Calculated properties

* tetragonal MnPtCu2 (P4/mmm, no. 123): r²SCAN Bader volume averaged over Mn sites 10.5 Å^3, Bader volume averaged over Pt sites 19.1 Å^3, Bader volume averaged over Cu sites 11.7 Å^3
* hexagonal CaAu2Zn3 (P6/mmm, no. 191): r²SCAN Bader volume averaged over Ca sites 14.3 Å^3, Bader volume averaged over Au sites 25.0 Å^3, Bader volume averaged over Zn sites 16.2 Å^3
* tetragonal Sr3SnCl8 (I4/mmm, no. 139): r2SCAN+rVV10 Bader volume averaged over Sr sites 18.5 Å^3, Bader volume averaged over Sn sites 22.0 Å^3, Bader volume averaged over Cl sites 30.9 Å^3
* stannite Cu2ZnGeSe4: r²SCAN Bader volume averaged over Cu sites 15.0 Å^3, Bader volume averaged over Zn sites 14.9 Å^3, Bader volume averaged over Ge sites 16.6 Å^3, Bader volume averaged over Se sites 28.1 Å^3
* Ni2Pd (I4/mmm): r²SCAN Bader volume averaged over Ni sites 10.8 Å^3, Bader volume averaged over Pd sites 14.8 Å^3
* tetragonal Y4Ru3Pd (P4/mmm, no. 123): r²SCAN Bader volume averaged over Y sites 14.6 Å^3, Bader volume averaged over Ru sites 25.3 Å^3, Bader volume averaged over Pd sites 25.4 Å^3
* RhIr5Ga6 (Cmmm): r²SCAN Bader volume averaged over Rh sites 15.7 Å^3, Bader volume averaged over Ir sites 18.1 Å^3, Bader volume averaged over Ga sites 9.9 Å^3
* orthorhombic CrNiIr2 (Pmmm, no. 47): r²SCAN Bader volume averaged over Cr sites 9.0 Å^3, Bader volume averaged over Ni sites 9.9 Å^3, Bader volume averaged over Ir sites 16.4 Å^3